Compound  Symmetry  Theory  Computed electronic band gap [eV]
Al2 Cu1 Ti3  P3m1, #156  WC  0.00